DFT results

At the r²SCAN+rVV10 level, a surface Cu atom (bonded to 9 Cu, and to Cl of the adsorbate; level with the adsorbate-free surface's top heavy atom; one of 3 alike) beside reacted SiCl2 (split into ClSi (on Cu) and Cl (on Cu)) on pristine copper (111) substrate (coverage 1.14 per nm²) (remark: other products may be lower) shows a shortest bond length Cu-Cu of 2.48 Å, a longest bond length Cu-Cu of 2.62 Å and a bond length Cu-Cl (to the adsorbate) of 2.35 Å.

According to PBE0-D3(BJ)//ωB97X-D3(BJ), the ligand redistribution Ga(C2H5)3(g) + Si2H6(g) → GaH(C2H5)2(g) + CH3CH2SiH2SiH3(g) (remark: not checked against measurements) has a reaction enthalpy at 298 K of -13.0 kJ/mol.

At the HSE06 on r²SCAN geometries level, an In atom (neighbours O at 2.05, 2.12, 2.13 and 2.42 Å; nearest metal Zn at 2.83 Å; 2.08 Å from the defect) with the most spin in its sphere at an O vacancy (charge +1; the missing O was bonded to 1 In, 1 Ga and 1 Zn; nearest metals Zn at 1.9 Å, In at 2.1 Å, Ga at 2.1 Å, Ga at 3.1 Å and Zn at 3.7 Å) in low-density non-crystalline InGaZnO4 (mass density 4.75 g/cm³) (remark: not checked against measurements; a learned potential made the glass; this method's Ga and In couplings were 30 to 70% too small in two measured radicals; the isotropic part lacks core polarization; this form is never the stable one in HSE06) shows an isotropic ¹¹⁵In hyperfine coupling of 4990 MHz, a principal ¹¹⁵In hyperfine value (smallest in size) of 4888 MHz, a principal ¹¹⁵In hyperfine value (middle in size) of 4892 MHz and a principal ¹¹⁵In hyperfine value (largest in size) of 5191 MHz.

At the ωB97M-V//ωB97X-D3(BJ) level, electron-impact cracking of NbCl4 gas to NbCl3⁺ + Cl + 2e⁻ (remark: not checked against measurements) shows a thermochemical threshold energy at 0 K of 12.16 eV.

According to optB88-vdW on rev-vdW-DF2 geometries, an ordered monolayer of the phosphonic acid C12H11O3P (R-PO(OH)2 → RPO3H* + ½ H2, R = biphenyl-4-yl) on bare TiN(100) surface (3.74 molecules per nm², 1 per cell) (remark: not checked against measurements; noisy by about 0.05 eV) has a work function of the uncoated surface of 3.20 eV.

At the optB88-vdW//rev-vdW-DF2 level, the reaction AlH2(N(CH3)3)* → AlH2* + N(CH3)3* on Al-terminated Al3Ta(110) (remark: this method puts whole depositions too far uphill) shows a reaction energy (each species adsorbed separately) of 0.10 eV.

According to rev-vdW-DF2//r²SCAN+rVV10, a neutral Ge atom on Si's site in clean Si(001)-(2×1) surface with P as the topmost atomic layer (2.36 nm² cell) (remark: r2SCAN+rVV10 missed its lab check) has a segregation energy from the ninth atomic layer to the second atomic layer (negative if favourable) of -0.02 eV, a segregation energy from the ninth atomic layer to the third atomic layer (between the dimer rows) (negative if favourable) of -0.09 eV, a segregation energy from the ninth atomic layer to the third atomic layer (under a dimer row) (negative if favourable) of 0.07 eV, a segregation energy from the ninth atomic layer to the fourth atomic layer (between the dimer rows) (negative if favourable) of -0.07 eV, a segregation energy from the ninth atomic layer to the fourth atomic layer (under a dimer row) (negative if favourable) of 0.06 eV and a segregation energy from the ninth atomic layer to the sixth atomic layer (negative if favourable) of 0.00 eV.

At the r²SCAN level, bromine incorporated on the oxygen sublattice in baddeleyite-type HfO2 (on the 4e site with 3 Hf + 1 O neighbours at a mean 2.19 Å) shows a unpaired electrons (charge +1) of 0.0 and a unpaired electrons (charge 0) of 1.